DFT results

Q: What does LAK on r²SCAN geometries give for an O atom (bonded to 1 Ga and 3 Zn at 1.83 to 2.14 Å) in amorphous GaZnO_x (Ga/Zn = 1/5) (pristine, quenched model 7) (remark: such values missed their lab check; a learned potential made the glass)?
A: The ¹⁷O quadrupolar coupling constant C_Q is 2.30 MHz.

Q: What does LAK on r²SCAN geometries give for an O atom (bonded to 3 In and 1 Zn at 2.02 to 2.33 Å) in amorphous phase of In-Ga-Zn-O with 3:1:1 cation stoichiometry (pristine, quenched model 5) (remark: such values missed their lab check; a learned potential made the glass)?
A: The ¹⁷O quadrupolar coupling constant C_Q is 4.42 MHz.

Q: What does r2SCAN give for an O atom (bonded to 1 In and 2 Ga; 2.85 Å from the defect) at an O vacancy (charge +2; the missing O was bonded to 1 In, 1 Ga and 1 Zn; nearest metals Zn at 2.2 Å, In at 2.4 Å, Ga at 2.7 Å, Ga at 3.2 Å and Ga at 3.8 Å) in amorphous phase of In-Ga-Zn-O with 1:4:1 cation stoichiometry (remark: such values missed their lab check; a learned potential made the glass)?
A: The ¹⁷O quadrupolar coupling constant C_Q is 6.23 MHz and the EFG asymmetry parameter η is 0.12.

Q: What does r2SCAN give for an O atom (bonded to 2 In and 2 Zn; 3.50 Å from the defect) at an O vacancy holding two H (charge 0; as two H on metals; the missing O was bonded to 1 In and 3 Zn; nearest metals Zn at 1.8 Å, In at 1.8 Å, Zn at 2.2 Å, Zn at 2.7 Å and In at 3.2 Å) in amorphous In-Zn oxide (In:Zn = 1:2) (remark: such values missed their lab check; a learned potential made the glass)?
A: The ¹⁷O quadrupolar coupling constant C_Q is -3.35 MHz and the EFG asymmetry parameter η is 0.32.

Task: estimate the HSE06 on r²SCAN geometries result for an O atom (bonded to 3 Ga; 3.64 Å from the defect) at an O vacancy (charge +2; the missing O was bonded to 3 Ga; nearest metals Ga at 2.1 Å, Ga at 2.1 Å, Ga at 2.2 Å, Ga at 3.1 Å and Ga at 3.1 Å) in amorphous Ga2O3 (a-Ga2O3) (remark: such values missed their lab check; a learned potential made the glass).
Answer: ¹⁷O quadrupolar coupling constant C_Q 5.42 MHz

Task: estimate the LAK on r²SCAN geometries result for an O atom (bonded to 2 Ga and 1 Zn at 1.81 to 1.98 Å) in amorphous phase of In-Ga-Zn-O with 1:3:6 cation stoichiometry (pristine, quenched model 8) (remark: such values missed their lab check; a learned potential made the glass).
Answer: ¹⁷O quadrupolar coupling constant C_Q 4.54 MHz

Task: estimate the HSE06 on r²SCAN geometries result for an O atom (bonded to 1 Ga and 3 Zn; 2.56 Å from the defect) at interstitial H (charge -1; as a hydroxyl; nearest metals Zn at 2.4 Å, Zn at 2.4 Å, Zn at 2.4 Å, Ga at 2.6 Å and In at 2.7 Å) in amorphous phase of In-Ga-Zn-O with 1:3:2 cation stoichiometry (remark: such values missed their lab check; a learned potential made the glass; metals trap two of the electrons, and in HSE06 such forms are almost never as stable as charge +1; includes a lasting rearrangement of the glass).
Answer: ¹⁷O quadrupolar coupling constant C_Q -3.43 MHz

Q: What does LAK on r²SCAN geometries give for an O atom (bonded to 4 In at 2.16 to 2.39 Å) in amorphous InZnO_x (In/Zn = 5/1) (pristine, quenched model 4) (remark: such values missed their lab check; a learned potential made the glass)?
A: The ¹⁷O quadrupolar coupling constant C_Q is 2.42 MHz.

Q: What does HSE06 on r²SCAN geometries give for an O atom (bonded to 2 In and 2 Zn; 3.93 Å from the defect) at interstitial H (charge +1; as a hydroxyl; nearest metals Zn at 2.2 Å, In at 2.6 Å, In at 2.7 Å, In at 2.7 Å and In at 2.9 Å) in amorphous InZnO_x (In/Zn = 1/1) (remark: such values missed their lab check; a learned potential made the glass)?
A: The ¹⁷O quadrupolar coupling constant C_Q is 1.97 MHz.

Q: What does LAK on r²SCAN geometries give for an O atom (bonded to 4 In; 3.46 Å from the defect) at an O vacancy holding one H (charge +1; as H on metal; the missing O was bonded to 3 In; nearest metals In at 2.1 Å, In at 2.2 Å, In at 2.3 Å, In at 3.1 Å and In at 3.2 Å) in amorphous In2O3 (a-In2O3) (remark: such values missed their lab check; a learned potential made the glass)?
A: The ¹⁷O quadrupolar coupling constant C_Q is -2.53 MHz.

Q: What does r²SCAN with semicore states give for an O atom (bonded to 3 In and 1 Ga at 1.85 to 2.33 Å) in amorphous InGaO_x (In/Ga = 2/1) (pristine, quenched model 6) (remark: such values missed their lab check; a learned potential made the glass; the sign means little, as η is near 1)?
A: The ¹⁷O quadrupolar coupling constant C_Q is -3.22 MHz.

Task: estimate the r²SCAN with semicore states result for an O atom (bonded to 1 Ga and 3 Zn at 1.79 to 2.38 Å) in amorphous GaZnO_x (Ga/Zn = 5/1) (pristine, quenched model 6) (remark: such values missed their lab check; a learned potential made the glass).
Answer: ¹⁷O quadrupolar coupling constant C_Q -3.75 MHz